DFT results

formula; space group; system; theory; remark; result
beta-Si3N4; P6_3/m; pair made of a silicon-on-nitrogen antisite defect and interstitial oxygen, charge 0, spin 1/2, on the N site with 3 Si at a mean 1.74 Å, about C1 symmetry, nucleus: Si with 1 O at 1.65 Å and 3 N at 1.70 to 1.81 Å, 2.64 Å from the atom with the most spin; r2SCAN on HSE06 geometries; this charge is never the stable one; site spin magnetisation (Voronoi-cell integration) 0.042 electrons
short-circuited TiN(111)/HfO2(001)/TiN(111) capacitor with a polar Pca2_1 film and Ti-terminated electrodes; -; 6 cation planes thick, rock-salt TiN strained to fit the film, abrupt single-domain model, polarization counted from cubic fluorite, at the interface that the polarization points away from; r2SCAN+rVV10; not checked against measurements; "film–electrode spacing, measured from the outermost cations to the first electrode plane 2.77 Å; vertical buckling in the electrode's terminating layer at the interface 0.15 Å; Bader charge per unit area of the electrode half nearer the interface 6.32 e/nm²; mean QTAIM charge of the outermost O atoms in the film -1.40 e; Δz_max of the film's O beyond its outermost cations 1.67 Å"
a-GaZnO (Ga:Zn = 1:5); -; Zn atom (bonded to 4 O at 1.96 to 2.02 Å), defect-free, quenched sample 1; LAK on r2SCAN geometries; "such values missed their lab check; a learned potential made the glass"; ⁶⁷Zn C_Q 17.0 MHz
AlN(10-10), with one NH2 on each top Al and one H on each top N, after adsorbing 6.5 HCl per nm²; -; removal of one surface atom as AlCl3(g), 0.93 nm² cell; r2SCAN+rVV10; "not checked against measurements; an upper bound"; E_rem, lowest value among the sites found, any ligands sourced from the surface 6.15 eV
van der Waals stack of 4 MoSe2 layers ordered AbA, BcB, CaC, AbA from the bottom up; -; sites lettered from the bottom, anions in capitals; r2SCAN+rVV10; -; "lattice parameter fixed to that of the isolated monolayer 3.302 Å; electrostatic potential jump from the vacuum below to the vacuum above -148.1 mV; 2D sheet polarization normal to the plane (positive toward the top) -1.311 pC/m"
Ti-substituted ZrO2 with the tetragonal P42/nmc structure and an Ti cation fraction of 3.12%; -; stress-free, one quasi-random Zr31TiO64 cell; r2SCAN+rVV10; -; "mean q_B(Ti) 2.32 e; mean q_B(Zr) 2.70 e; mean q_B(O) -1.34 e"
bare Mo(100) following fluorine adsorption, 10.1 × 10¹⁴ cm⁻² F added; -; 0.79 nm² cell; r2SCAN+rVV10; r2SCAN+rVV10's magnetism here may be an artefact; "mean net atomic charge (Bader) of added F with 2 Mo neighbors -0.70 e; average F–Mo bond length of added F bonded to 2 Mo 2.111 Å"
tetragonal YNi2Si2; I4/mmm; -; HSE06; not checked against measurements; "(ρ₀λ)_a, constant mean free path 12.0 ×10⁻¹⁶ Ω m²; ρ₀λ product along c (constant mean free path approximation) 7.85 ×10⁻¹⁶ Ω m²; directionally averaged resistivity–mean free path product, constant-λ approximation 10.2 ×10⁻¹⁶ Ω m²"
α-AlF3; R-3c; interstitial O; r2SCAN; the guest may have taken a host atom's site; nearest-neighbor O-Al distance (charge state -2) 1.69 Å
gaseous MgCp2; -; name: bis(cyclopentadienyl)magnesium; binary-encounter-Bethe (BEB) theory on Hartree-Fock orbitals with an ωB97M-V threshold; not checked against measurements; "k_ion (Maxwellian electrons, k_BT = 2 eV) 1.3e-15 m³/s; k_ion (Maxwellian electrons, k_BT = 3 eV) 7.9e-15 m³/s; k_ion (Maxwellian electrons, k_BT = 5 eV) 4.1e-14 m³/s; k_ion (Maxwellian electrons, k_BT = 10 eV) 1.8e-13 m³/s"
monoclinic HfO2; P21/c; Ni on Hf's site, net spin 2 μB at charge +2 and 1 μB at charge +1; DD-r2SCAN; "the same atoms are lower as another defect; the carrier changes its orbital on the way; the host also self-traps holes; from an extrapolated curve; such barriers missed their lab check, and real ones can be far lower"; "classical hole capture barrier at charge +1 from the configuration coordinate diagram 0.03 eV; nonradiative hole capture barrier in the Marcus approximation, charge state +1 before capture 0.02 eV"
orthorhombic TiSi2; Fddd; V_Ti–Br complex; r2SCAN; not checked against measurements; "log10 of the vacancy concentration per host atom required to trap 50% of the Br at 100 °C -34.8; log10 of the vacancy concentration per host atom required to trap 50% of the Br at 400 °C -19.7; log10 of the vacancy concentration per host atom required to trap 50% of the Br at 800 °C -12.6"
reaction Ir(hfac)(CO)2* + O* → Ir(CF3C(O)CC(CF3)O)(CO)2* + OH* on Ir(211); -; hfac: hexafluoroacetylacetonate; optB88-vdW//rev-vdW-DF2; the same calculation in rev-vdW-DF2 missed its lab check; E_a relative to separately adsorbed reactants 2.23 eV
cubic Cu15Si4; I-43d; -; optB88-vdW//rev-vdW-DF2; -; formation enthalpy at 298 K including harmonic vibrational contributions -0.013 eV/atom
orthorhombic ordered Hf0.5Zr0.5O2; Cmmm; tantalum-on-zirconium substitution; r2SCAN; this charge state isn't settled; "Q_Bader(Ta), q = -2 2.25 e; Q_Bader(Ta), q = -3 2.13 e"
free-standing 2H-MoTe2 monolayer with an adsorbed Co atom; -; -; r2SCAN+rVV10; "the same atoms are lower as another defect; not checked against measurements"; neutral-defect formation energy with μ_Co from hcp Co 2.86 eV
gas-phase reaction Al(iPr)Cl2 → AlHCl2 + propene; -; -; r2SCAN-D4//PBE0-D3(BJ); the same calculation in ωB97M-V missed its lab check; enthalpy of activation, ΔH‡, at T = 298 K for one step 130.4 kJ/mol
reaction CF3CN(g) → CF3C(g) + N(g); -; parent molecule: trifluoroacetonitrile; PBE0-D3(BJ)//ωB97X-D3(BJ); not checked against measurements; bond strength (BDE, 0 K) 9.20 eV
silicon (001)-2x1 passivated with chlorine except at the sites involved; -; reaction BCl3(g) → BCl2* + Cl* (dissociative adsorption) at the two atoms of one dimer (bare Si and bare Si), 2.36 nm² cell; HSE06-D3(BJ)//r2SCAN+rVV10; "r2SCAN+rVV10 missed its lab check on barriers; a barrierless path may exist"; "energy barrier relative to the adsorbed reactants 0.09 eV; transition state energy E_TS referenced to the non-interacting reactants -0.32 eV; reverse activation barrier E_a,r 2.03 eV; overall kinetic barrier (largest E_later − E_earlier over all pairs of states) 0.09 eV"
amorphous SiO2 with 4.1 Si-CH3 per nm²; -; "O atom (in a molecule with no bond to the surface; bonded to C and Hf) of intact adsorbed Hf(MeCp)2Me(OMe), coverage 0.69 per nm²"; PBEsol ΔSCF on r2SCAN+rVV10 geometries; "its lab check passed, but had no case like this; one small patch, and a learned potential made the glass"; "O 1s binding energy (referenced to the vacuum level of the adsorbate-free surface, calibrated to one measured line) 535.81 eV; O 1s relative binding energy (substrate line set to zero) -1.49 eV"
Sc2O3 (bixbyite), (111) surface, no adsorbates; -; reaction Sc(HCOO)2* + HCOOH(g) → Sc(HCOO)3* + H* (on O) at a top Sc atom (originally bonded to 5 O), 1.67 nm² cell; HSE06-D3(BJ)//r2SCAN+rVV10; "not checked against measurements; a state may be metastable; the last uptake includes an O atom's return to its site"; ΔE_rxn for the ligand-uptake step -1.82 eV
cubic BN; F-43m; carbon-on-boron substitution, neutral, 1 unpaired electron, 1e20 defects/cm³; PBEsol (partly with r2SCAN force constants) + T-matrix and Boltzmann transport; "the same calculation in r2SCAN missed its lab check; leaves out scattering by the defect's spin or reorientation"; "mean defect-induced phonon scattering rate at 3 THz 0.040 ns⁻¹; mean defect-induced phonon scattering rate at 4 THz 0.13 ns⁻¹; mean defect-induced phonon scattering rate at 6 THz 0.76 ns⁻¹; mean defect-induced phonon scattering rate at 8 THz 2.9 ns⁻¹; mean defect-induced phonon scattering rate at 12 THz 27 ns⁻¹; mean defect-induced phonon scattering rate at 16 THz 57 ns⁻¹"
gas-phase dissociation GaF3(CO)⁺ (in loosely held pieces) → GaF3 + CO⁺; -; -; ωB97M-V//ωB97X-D3(BJ); "not checked against measurements; DFT may falsely share the charge between the ion's pieces"; dissociation energy (T = 0 K) 2.28 eV
near-interface V_O at the cation-terminated In0.5Ga0.5As(001)/Al2O3 interface; -; 0.8 Å into the amorphous Al2O3 from interface 2, the lower cation-terminated (001) face of In0.5Ga0.5As against Al2O3, at a site bonded to 1 Al + 1 Ga + 1 In; TASK; "one site in one model; one charge is only metastable; includes a wider rearrangement of the stack; the same calculation in HSE06 missed its lab check"; "thermodynamic charge-state transition energy (+1/0) from the valence band top of In0.5Ga0.5As -0.50 eV; thermodynamic charge-state transition energy (0/-2) from the valence band top of In0.5Ga0.5As 0.87 eV; thermodynamic charge-state transition energy (-1/-2) from the valence band top of In0.5Ga0.5As 0.93 eV"